- Sr$_6$MgAg [I4/mmm, No. 139]: MACE-MPA-0 (machine-learned potential) (remark: without LO-TO splitting) highest phonon wavenumber at q = 0 (without LO–TO splitting) 159 cm⁻¹
- Si$_{35}$C$_{33}$O$_2$ [P1, No. 1], middle pair: PBEsol (remark: doubtful: the cell isn't fully relaxed) calculated maximum gap around the Fermi energy 1.430 eV, calculated energy gap between occupied and unoccupied states 0.000 eV
- Ti5In, (010) film, about 12 Å thick: r2SCAN work function Φ 4.03 eV
- Ti4TaNb3Te4 [I4mm]: r2SCAN+D3(BJ) formation energy per atom -0.52 eV per atom
- KLiCrO$_4$ [I-4, No. 82], (1 0 0) surface plane, 8.3 Å film: PBEsol calculated energy band gap 2.84 eV
- Zr$_3$TiN$_4$ [P-1, No. 2], neutral antisite Zr on the Ti sublattice, 32-atom cell: r2SCAN DOS near E$_F$ (about ±0.4 eV) 0.360 states/eV per atom
- ZrMnPt$_2$ [I-4m2, No. 119], (1 0 0) surface plane, 7.8 Å film: PET-OMat-S (machine-learned potential) specific surface energy 1.94 J m-2
- FrMnCl$_3$ [P6$_3$/mmc, No. 194]: PBEsol maximum local spin moment 4.396 μB
- Mo$_3$S$_3$SeTe$_2$ [Cm, No. 8], neutral antisite Te on the S sublattice (site 2 of 2), 36-atom cell, from the pure elements: rVV10 formation energy 1.45 eV
- Tl4InBr5 [I4/m]: PBEsol elastic modulus C$_{13}$ 7.33 GPa, elastic modulus C$_{33}$ 48.48 GPa, elastic modulus C$_{44}$ 2.87 GPa, VRH Poisson's ratio 0.347, polycrystalline longitudinal elastic wave velocity v$_l$ 2.202 km/s, S-wave velocity of the polycrystalline material 1.066 km/s
- W$_6$Fe$_7$ μ phase, (10-11) surface plane, 4.0 Å film: r2SCAN (remark: doubtful) work function Φ 4.36 eV
- MgAu$_5$Ag$_2$ [C2/m, No. 12], neutral antisite Ag on the Mg sublattice, 32-atom cell, from the pure elements: PBEsol formation energy 1.50 eV